Calculated properties

PET-MAD-S 1.6+D3(BJ) (machine-learned potential) gives Ba2SSe in P4/mmm a volume of 34.3 Å³/atom.

DFT-HSE06 gives AlB2GaSb4 in Amm2 a volume of 23.2 Å³/atom.

DFT-HSE06 gives Ag4BaMg2Sr5 in I4/mmm a volume of 33.8 Å³/atom.

WC predicts that Sr2Au2ZnSi5 in Amm2 has a volume of 19.5 Å³/atom.

MACE-MPA-0+D3(BJ) (machine-learned potential) predicts that KLiMgS2 in I-4m2 has a volume of 21.6 Å³/atom.

DFT (LDA) gives Br2ClHRb4 in P2/m a volume of 33.2 Å³/atom.

PET-OMAD-S (machine-learned potential) predicts that Li2O3Pt in C2/m (+0.75% uniaxial strain along [100]) has a volume of 9.3 Å³/atom.

Stillinger-Weber (force field) predicts that S2SeZn3 in R3m (+1.5% biaxial strain in the (0001) plane) has a volume of 21.2 Å³/atom.